Simulation summary

compound & system & theory & remark & E$_t$ − E$_v$ (+2/0), a-InGa$_3$Zn$_2$O$_8$ [eV] \\
\hline
an O vacancy near the interface of amorphous Al2O3 on amorphous InGa3Zn2O8 & 1.1 Å into the amorphous InGa3Zn2O8 from interface 1 & r2SCAN meta-GGA & one site in one model; one charge is only metastable; the glass itself may hold the carrier; a lower structure may be missing; the same calculation in HSE06 missed its lab check & 2.52 \\
near-interface O vacancy with 2 N substituted for 2 O beside it, for amorphous HfO$_2$ on amorphous InGa$_3$Zn$_2$O$_8$ & at a depth of 0.2 Å in amorphous HfO$_2$ from interface 1 & HSE06 hybrid DFT & one site in one model; the glass itself may hold the carrier; includes a wider rearrangement of the stack; this method missed its lab check & 2.64 \\